Simulation summary

Compound  Space group  Theory  Result
sodium zinc trihydroxide  P4<sub>2</sub>bc  r2SCAN+rVV10  bulk modulus 44 GPa
FeMnBiSrO<sub>6</sub>  R3  r2SCAN+U  free path beyond which half of the heat is carried at 300 K by the Boltzmann equation in r2SCAN+U 56.0 nm; share of the heat-carrying phonons' scattering that is by four-phonon collisions at 300 K by the Boltzmann equation in r2SCAN+U 10.7 %